Computed values

PET-OMAD-S+D3(BJ) (machine-learned potential) run on monoclinic ZrSnS₂Se₂ (#6) finished: bulk modulus = 43 GPa
GGA-PBEsol run on orthorhombic PdAuSn₈ (#21) finished: bulk modulus = 65 GPa
PET-OMat-S (machine-learned potential) run on orthorhombic Hf₃Ti₃Cr₂N₈ (#71) finished: bulk modulus = 247 GPa
GGA-PBEsol run on orthorhombic Zn₂SiO₄ (#55) finished: bulk modulus = 185 GPa
PET-OMat-S (machine-learned potential) run on monoclinic GaAlNAs (#6) finished: bulk modulus = 100 GPa
GGA-PBEsol run on cubic LuReNiAl (#216) finished: bulk modulus = 153 GPa
PET-OMat-S (machine-learned potential) run on monoclinic MgCd₅Te₅Se (#8) finished: bulk modulus = 36 GPa
WC run on tetragonal KLiSnN₂ (#115) finished: bulk modulus = 57 GPa
MACE-MPA-0 (machine-learned potential) run on hexagonal TiNbN₂ (#187) finished: bulk modulus = 289 GPa
PET-OMat-S+D3(BJ) (machine-learned potential) run on monoclinic Bi₄Se₃S₂Te (#8) finished: bulk modulus = 35 GPa
GGA-PBE run on orthorhombic TiSnP₂N₆ (#44) finished: bulk modulus = 161 GPa
PET-OMAD-S (machine-learned potential) run on Ti3Mo3Al2C4 (P3m1) finished: bulk modulus = 188 GPa
GGA-PBEsol run on PtNiGeSi (Pmc21) finished: bulk modulus = 172 GPa
PET-OMat-S (machine-learned potential) run on triclinic Mg₇CdZn₂S₆Se₄ (#1) finished: bulk modulus = 52 GPa
SevenNet-0 (machine-learned potential) run on hexagonal CoCu (#194) finished: bulk modulus = 147 GPa
MACE-MPA-0 (machine-learned potential) run on monoclinic InGa₄Sb₅ (#8) finished: bulk modulus = 47 GPa